DD-PBE0 on r2SCAN geometries predicts that an interstitial W solute atom in hydrogenated amorphous silicon carbonitride SiCN:H (21% H) (charge +3, Fermi level at mid-gap, mean over cells' lowest sites) (remark: not checked against measurements; the glass is a bond-switching model; the guest binds to a flaw of the glass in some cells; the glass settled further in some cells) has a dissolution energy with respect to a free W atom of -3.23 eV. r2SCAN+rVV10 predicts that one NH3 molecule in amorphous GeSe2 (at one cell's lowest site, centred 2.62 Å from the nearest atom of the undisturbed glass, closest contact N to Ge 2.25 Å) (remark: not checked against measurements; a learned potential made the glass) has an E_sol (vs. free gas, < 0 if bound) of -0.55 eV and a ZPE term in the dissolution energy of 0.11 eV. PBEsol on r2SCAN geometries predicts that interstitial Zn in IrO2 (space group P42/mnm) (remark: not checked against measurements) has a heat of solution of Zn from bulk zinc of 2.32 eV. PBEsol on r2SCAN geometries predicts that an additional lanthanum atom in the amorphous Si4O5N2 matrix (charge +3, Fermi level at mid-gap, mean over cells' lowest sites) (remark: not checked against measurements; a learned potential made the glass) has an insertion energy relative to bulk La of 0.14 eV and a dissolution energy with respect to a free La atom of -4.60 eV. optB86b-vdW on r2SCAN geometries predicts that platinum at the silicon position in iridium monosilicide (space group Pnma, No. 62) (remark: not checked against measurements) has a heat of solution of platinum (references: bulk Pt and bulk Si) of 2.83 eV. RPBE on rescaled r2SCAN geometries predicts that the V_Nb–O complex in niobium disilicide (space group P6222, No. 180) (O next to 3 Si, including the vacancy's formation, O taken from O2 gas, removed Nb referred to the pure element) (remark: not checked against measurements) has a solution energy E_sol excluding zero-point energy of 2.15 eV and an E_sol incl. r2SCAN ZPE of 2.18 eV. DFT-r2SCAN gives gold at the zirconium position in zirconium disilicide (space group Cmcm, No. 63) (rich limits set by the pure elements or spontaneous vacancies, ignoring other compounds) (remark: not checked against measurements) a defect formation energy of dissolved Au, Zr-rich chemical potentials, bulk Au reference of 3.67 eV and a defect formation energy of dissolved Au, Si-rich chemical potentials, bulk Au reference of 2.08 eV. DFT-r2SCAN gives Ga on Al's site in Ti2AlN (space group P63/mmc) (remark: not checked against measurements) a heat of solution of gallium (references: bulk Ga and bulk Al) of -0.10 eV. DFT-r2SCAN gives gallium at the nitrogen position in vanadium mononitride (space group P-6m2, No. 187) (rich limits set by the pure elements or spontaneous vacancies, ignoring other compounds) (remark: not checked against measurements) a defect formation energy of dissolved Ga, V-rich chemical potentials, bulk Ga reference of 6.38 eV and a defect formation energy of dissolved Ga, N-rich chemical potentials, bulk Ga reference of 9.09 eV. rev-vdW-DF2 on r2SCAN+rVV10 geometries gives one He atom in Si-rich hydrogenated amorphous silicon nitride (a-SiN:H, 13 at.% H, Si52N56H16 supercell) (at one cell's lowest site, centred 2.14 Å from the nearest atom of the undisturbed glass, closest contact He to H 2.16 Å) (remark: not checked against measurements; the glass is a bond-switching model) an E_sol (vs. free gas, < 0 if bound) of 0.06 eV. r2SCAN+rVV10 on rescaled r2SCAN geometries predicts that I trapped at a vacancy in Pt (space group Fm-3m) (I next to 12 Pt, including the vacancy's formation, I taken from I2 gas) (remark: not checked against measurements; run without spin, though r2SCAN would give the crystal moments) has a solution energy E_sol excluding zero-point energy of 2.35 eV and an E_sol incl. r2SCAN ZPE of 2.36 eV. rev-vdW-DF2 on r2SCAN+rVV10 geometries gives one Kr atom in a-SnO2 (at one cell's lowest site, centred 2.69 Å from the nearest atom of the undisturbed glass, closest contact Kr to O 2.83 Å) (remark: not checked against measurements; a learned potential made the glass) an E_sol (vs. free gas, < 0 if bound) of 0.49 eV. PBEsol on r2SCAN geometries gives zirconium at the nickel position in trinickel silicide (space group Pm-3m, No. 221) (remark: not checked against measurements) a heat of solution of zirconium (references: bulk Zr and bulk Ni) of 1.06 eV. RPBE on r2SCAN geometries predicts that gold at the nitrogen position in niobium mononitride (space group P-6m2, No. 187) (rich limits set by the pure elements or spontaneous vacancies, ignoring other compounds) (remark: not checked against measurements) has a defect formation energy of dissolved Au, Nb-rich chemical potentials, bulk Au reference of 8.12 eV and a defect formation energy of dissolved Au, N-rich chemical potentials, bulk Au reference of 10.03 eV. DFT-r2SCAN gives bismuth at the silicon position in tantalum disilicide (space group P6222, No. 180) (remark: not checked against measurements) a heat of solution of bismuth (references: bulk Bi and bulk Si) of 3.55 eV. RPBE on rescaled r2SCAN geometries gives the V_Si–Br complex in trimolybdenum silicide (space group Pm-3n, No. 223) (Br next to 12 Mo, including the vacancy's formation, Br taken from Br2 gas, removed Si referred to the pure element) (remark: not checked against measurements) a solution energy E_sol excluding zero-point energy of 5.59 eV and an E_sol incl. r2SCAN ZPE of 5.60 eV. RPBE on rescaled r2SCAN geometries predicts that the bound vacancy–fluorine pair in vanadium (space group Im-3m, No. 229) (F next to 5 V, including the vacancy's formation, F taken from HF with release of H2) (remark: not checked against measurements; run without spin, though r2SCAN would give the crystal moments) has a solution energy E_sol excluding zero-point energy of 2.08 eV and an E_sol incl. r2SCAN ZPE of 2.04 eV. RPBE on r2SCAN geometries gives Ir on Ta's site in Ta2N (space group P-31m) (rich limits set by the pure elements or spontaneous vacancies, ignoring other compounds) (remark: not checked against measurements) a defect formation energy of dissolved Ir, Ta-rich chemical potentials, bulk Ir reference of 2.46 eV and a defect formation energy of dissolved Ir, N-rich chemical potentials, bulk Ir reference of 1.28 eV. DD-PBE0 on r2SCAN geometries gives an extra Ir atom in amorphous Ta2O5 (charge +1, Fermi level at mid-gap, mean over cells' lowest sites) (remark: not checked against measurements; a learned potential made the glass) a dissolution energy with respect to a free Ir atom of -4.40 eV. PBEsol on r2SCAN geometries predicts that an additional rhodium atom in the amorphous In2O3 matrix (charge -1, Fermi level at mid-gap, mean over cells' lowest sites) (remark: not checked against measurements; a learned potential made the glass; charge or spin leaves the guest in some cells) has an insertion energy relative to bulk Rh of 1.29 eV and a dissolution energy with respect to a free Rh atom of -5.38 eV. DFT-r2SCAN gives interstitial S in TiAlN2 (space group I41/amd) (most stable site, S takes a site of N and pushes that atom out, S next to 3 Al and 3 Ti and 2 N, host N displaced off the lattice sites, S taken from S2 gas) (remark: not checked against measurements; the small cell strains the interstitial, raising its energy) a solution energy E_sol excluding zero-point energy of 5.61 eV and an E_sol (with ZPE) of 5.67 eV. DFT-r2SCAN predicts that a single Ag impurity atom in glassy SiO2 with 1 OH group to 6 Si (charge +1, Fermi level at mid-gap, mean over cells' lowest sites) (remark: not checked against measurements; the glass is a bond-switching model) has an insertion energy relative to bulk Ag of 1.29 eV and a dissolution energy with respect to a free Ag atom of -1.59 eV. r2SCAN on r2SCAN+rVV10 geometries gives one H2 molecule in a-As2Se3 (at one cell's lowest site, centred 3.09 Å from the nearest atom of the undisturbed glass, closest contact H to As 3.01 Å) (remark: not checked against measurements; a learned potential made the glass) an E_sol (vs. free gas, < 0 if bound) of 0.02 eV. r2SCAN+rVV10 on r2SCAN geometries gives an additional cobalt atom in the amorphous TeO2 matrix (charge -1, Fermi level at mid-gap, mean over cells' lowest sites) (remark: not checked against measurements; a learned potential made the glass; charge or spin leaves the guest in some cells) an insertion energy relative to bulk Co of 0.69 eV and a dissolution energy with respect to a free Co atom of -4.21 eV.